First-principles data

Within r2SCAN, a (100)-oriented Sc₂Zn surface (I4/mmm, no. 139) (film 6.5 angstroms in thickness) is found to have a surface energy γ of 1.44 J m-2.
Within HSE06, AgCu₂InSe₄Ti (P4̄2m, no. 111) is found to have an E_form of -0.62 eV per atom.
Within r2SCAN, CaLa₄MgZn₆ (I4/mmm, no. 139) is found to have a bulk modulus B of 44 GPa.
Within PET-MAD-S 1.6 (machine-learned potential), Si₆Ta₂Ti (C222, no. 21) is found to have an elastic-constant Debye temperature T_D of 569.3 K.
a (110)-oriented AgBaBiSr surface (F4̄3m, no. 216) (film 5.7 angstroms in thickness) was studied in HSEsol, where its conduction band minimum below the vacuum level equals 2.54 eV.
A (11-20) film of BaAg2Al (about 11 Å thick (on the ordered crystal's own axes), with Cu for the outermost Ag) was studied in HSE06, where its average DOS within approximately ±0.2 eV of the Fermi level equals 0.571 states/eV per atom.
Within HSE06, a Sn_Se center in lead diselenide (PbSe₂) (I4/mcm, no. 140) (6.25% Sn substitution) is found to have a theoretical occupied-unoccupied gap of 0.000 eV.
Al₅Co₂Ta (P2/m, no. 10) was studied in PBEsol, where its volume equals 13.9 Å3/atom.
A neutral Va_F center (site 1 of 9) in monoclinic lithium hexafluorovanadate(III) (60 atoms/cell) was studied in r2SCAN, where its average outward displacement of the defect's nearest neighbors equals 0.271 Å and its maximum displacement of a host atom from its unrelaxed position equals 0.387 Å.
Measurements on undoped MgSiN2 (Pna21) find a band gap of 5.6 eV (X-ray emission and absorption). Within HSE06, a Te_Si center in beta-NaFeO2-type magnesium silicon nitride (1 in every 8 substituted) is found to have a theoretical largest E_g near the Fermi energy of 2.825 eV and a theoretical occupied-unoccupied gap of 2.825 eV.
A Zn_Zr center in dizirconium silicide (Zr₂Si) (I4/mcm, no. 140) (1 in every 16 substituted) was studied in r2SCAN+rVV10, where its average DOS within approximately ±0.4 eV of the Fermi level equals 0.590 states/eV per atom.
PtAgCu5Al (R3m) was studied in vdW-DF-C09 (remark: doubtful: it includes the strain energy of another functional's geometry), where its E_form equals -0.08 eV per atom.
A neutral Vac_O center (4-fold site) in cesium diuranate (Cs₂U₂O₇) (C2/m, no. 12) (33-atom cell, chemical potentials of the pure elements) was studied in r2SCAN (remark: doubtful: it includes the strain energy of another functional's geometry), where its defect formation enthalpy ΔH_f equals 3.89 eV.
Within PBEsol+DMFT, a neutral Vac_Nb center in La₂Nb₂O₅S₂ (I4/mmm, no. 139) (33 atoms/cell) is found to have a highest long-lived on-site d-electron moment in the paramagnetic (PM) phase of 0.132 μ_B and a largest equal-time local magnetic moment of any d shell of 1.423 μ_B.
As substituting for Ge in Mg4Ir2GeSi (P-6m2) (1 in 4) was studied in LDA+SOC (remark: doubtful: it includes the strain energy of another functional's geometry), where its substitutional energy equals -0.02 eV.
Within SCAN+rVV10, a (010)-oriented BaCl₂O₆ surface (Fdd2, no. 43) (film 13.3 angstroms in thickness) is found to have a conduction band minimum below the vacuum level of 1.59 eV.